First-principles data

Calculations on tetragonal ordered HfSi₀.₅Ge₀.₅O₄ (space group I-4, No. 82) with DFT-PBE (remark: doubtful: it includes the strain energy of another functional's geometry) yield a formation energy of -2.83 eV per atom. With DFT (r2SCAN), we obtain for orthorhombic ordered TiTa₀.₅Nb₀.₅CuRu (space group Pmm2, No. 25) (2/2 superlattice) a formation energy of -0.27 eV per atom. With DFT-PBEsol, we obtain for NaMgAs (space group P4/nmm) a formation energy of -0.62 eV per atom. With DFT-PBEsol, we obtain for rhombohedral CdMgAsI (space group R3m, No. 160) a formation energy of -0.47 eV per atom. Calculations on rhombohedral ordered Al₀.₅Ga₀.₅Sb₀.₂₅As₀.₇₅ (space group R3m, No. 160) with SevenNet-0+D3(BJ) (machine-learned potential) yield a formation energy of -0.28 eV per atom. Calculations on monoclinic Sc₂TaNbAuAg (space group Cm, No. 8) (2/2 superlattice) with DFT-PBE yield a formation energy of -0.10 eV per atom. With DFT-PBEsol, we obtain for InGaAl2AsP2Sb (space group Pm) (2 + 2 superlattice) a formation energy of -0.26 eV per atom. With DFT (LDA), we obtain for Nb6InPt (space group Pm-3) (1 + 1 superlattice) (remark: doubtful: it includes the strain energy of another functional's geometry) a formation energy of -0.20 eV per atom. With DFT-PBE, we obtain for tetragonal ordered Cs₀.₅K₀.₅SnI₃ (space group P4/mmm, No. 123) (2/2 superlattice) a formation energy of -1.00 eV per atom. With DFT (r2SCAN), we obtain for a sheet of WSe2 (remark: doubtful: it includes the strain energy of another functional's geometry) a formation energy of -0.61 eV per atom. With PET-MAD-S 1.6 (machine-learned potential), we obtain for monoclinic ordered Zn₀.₂₅Cd₀.₂₅Hg₀.₅S (space group Pm, No. 6) (2/2 superlattice) a formation energy of -0.56 eV per atom. Calculations on orthorhombic CsAuO (space group Cmcm, No. 63) with AM05 (remark: doubtful: it includes the strain energy of another functional's geometry) yield a formation energy of -0.78 eV per atom.